Simulation summary

Formula, Space group, Method, Remark, Result
(103)-oriented Mn2Be2Zn2Ba2As2Te5 surface, I-4m2, r²SCAN+rVV10, may be polar, surface energy 0.7 J/m2
V2ZrO6, I4/mmm, r²SCAN+U, -, calculated least direct gap 2.10 eV
PdReP2, Pnnm, r²SCAN+rVV10, -, net magnetic moment 0.0 μB/atom
Sc2Mg2Se5, C2/m, r²SCAN+rVV10, -, density 4.36 g/cm³; energy above competing phases 15 meV/atom; cohesive energy 4.58 eV/atom
ZrB3, P-3m1, r2SCAN, -, volume 10 Å³/atom
WFe5Si2, P-4m2, r2SCAN, -, largest atomic moment 2.56 μB; magnetisation 1.36 T; size of the spin polarisation at Fermi level 13 %; lead of parallel spins over the best other order 36.4 meV per magnetic atom
CuAuO4Se, P2_1/c, r²SCAN+rVV10, -, formation energy -0.6 eV/atom
ordered Sn0.8Ge0.2, Imma, r2SCAN, -, net magnetic moment 0.0 μB/atom